Computed values

Calculations on a (100) superlattice of rutile TiO2 and GeO2 (3 and 3 cation planes in turn, stress-free, space group P2/m) with HSE06 on r²SCAN+rVV10 geometries (remark: not checked against measurements) yield a calculated electronic band gap of 3.31 eV.